Calculated properties

Formula	Functional	Distance to the nearest Pt atom (at the step's foot) [Å]	Bader charge (at the step's foot) [e]	Magnitude of its Hirshfeld spin moment (at the step's foot) [μB]
single Pd adatom at a square-microfacet (A-type) step on the Pt(111) surface	DFT-PBEsol	2.61	0.12	0.00